Calculated properties

Compound & Theory & Computed Eg^dir [eV] & ρ [g/cm^3] & Energy above the lowest-energy combination of other phases [meV/atom] \\
\hline
beta-BaP₂Zn₂ & HSE & 0.98 & 5.10 & 23 \\